[Zr(C$_5$HF$_6$O$_2$)(OH)$_3$(H$_2$O)] in water (distorted octahedral, singlet, ligand bound by 2 carbonyl O; ligand, in any protonation state: hexafluoroacetylacetonate) was studied in ωB97M-V/SMD//B3LYP-D4 with no outer waters, where its lowest Wiberg bond order from Zr to the ligand's carbonyl O equals 0.35, its highest Wiberg bond order from Zr to the ligand's carbonyl O equals 0.36, its smallest Wiberg bond order among the Zr–OH bonds equals 0.86, its maximum Zr–OH Wiberg bond index equals 0.91 and its Zr–OH2 Wiberg bond index equals 0.28.
Within r2SCAN+rVV10, the Mo(110)/w-Al$_{0.67}$Sc$_{0.33}$N(0001)/Mo(110) capacitor in short circuit (8 cation planes thick, ordered alloy with zigzag chains of the rarer cation, bcc Mo strained to fit the film, abrupt single-domain model, with Ta in place of the metal of the electrode's first plane at its top interface, at the bottom electrode) (remark: this method missed its lab check; includes any change in the interface's bonding) is found to have an electron barrier change ΔΦ$_n$ upon polarization switching (away from the electrode minus toward it) of -0.41 eV and an effective electrode screening length (λ$_{eff}$) of -0.016 angstrom.
an Al$_2$Te$_3$ monolayer in the α-In$_2$Se$_3$ structural family (in a form with both metals fourfold, on the polar form's lattice) was studied in r²SCAN (remark: not checked against measurements), where its ΔE relative to the polar phase equals 161.87 meV per 5-atom cell.
Within PBEsol on HSE06 geometries, a manganese-on-silicon substitution (Mn$_{\mathrm{Si}}$) in 3C-carborundum (3C polytype, charge -2, spin 5/2, about Td symmetry, nucleus: C with 4 Si at 1.88 to 1.89 Å, 5.66 Å from the atom with the most spin, mean of 4 alike) is found to have a ¹³C isotropic hyperfine parameter a$_{iso}$ of 1.72 MHz, an anisotropic ¹³C HFC A$_{aniso}$ (A∥ = A$_{iso}$ + 2A_aniso) of 0.07 MHz and a spin-up minus spin-down electron count in the atom's Voronoi cell of 0.003 electrons.
Within r²SCAN, a silicon-on-hafnium substitution (Si$_{\mathrm{Hf}}$) in hafnium(IV) oxide (Pca2$_1$, orthorhombic) (charge -1, C1 symmetry, local vibrational mode: the only one, mainly a stretch of O-Si) (remark: its lab check passed, but had no case like this; may lie within the host's longitudinal optical band) is found to have a change in harmonic wavenumber when the defect's silicon-28 atom is replaced by silicon-30 of -5.1 cm-1 and a change in harmonic vibrational frequency on ¹⁸O labelling of one ¹⁶O lying 1.68 Å from the Si of the defect of -27.0 cm-1.
V migration by the interstitial mechanism in TiSi2 (Fddd) (axes a < b < c) was studied in r²SCAN, where its Bader charge on V in the most stable configuration equals 0.49 e, its magnetic moment of V in the lowest-energy state equals 0 μB, its relaxation volume in the lowest-energy state equals 18.9 Å3, its closest V-Si contact in the lowest-energy structure equals 2.30 angstrom and its closest V-Ti contact in the lowest-energy structure equals 2.46 angstrom.
Within transition-state theory with Eckart tunneling on ωB97M-V//ωB97X-D3(BJ), the gas-phase proton-transfer reaction GaF$_3$ + PH$_3$ → Ga(PH$_2$)F$_2$ + HF (remark: this method missed its lab check on rates) is found to have a log10 of the per-collision reaction probability at 100 °C in the high-pressure limit of -9.4, a log10 of the per-collision reaction probability at 200 °C in the high-pressure limit of -8.3, a log10 of the per-collision reaction probability at 300 °C in the high-pressure limit of -7.5 and a log10 of the per-collision reaction probability at 400 °C in the high-pressure limit of -6.9.
Within ωB97M-V/C-PCM//B3LYP-D4, aqueous Zr–N bond cleavage by H2O in Zr(OH)$_3$-NHZr(OH)$_3$ (oxidized Zr nitride surface cluster) (+3 explicit H2O, pure H2O, hydrolysis) (remark: this method missed its lab check; the change with temperature is unreliable; rough, as its top isn't a saddle; the metal has fewer neighbors than in many solids, so may react far more easily than its film; the metal may hold too few waters; ωB97M-V's barriers on metals are below measured ones; forms with a further bridge, which can be much lower, were left out) is found to have a log10(k$_{Eyring}$/s⁻¹) per bond at 80 °C in pure water of 2.7 and a log10(k$_{Eyring}$/s⁻¹) per bond at 160 °C in pure water of 4.4.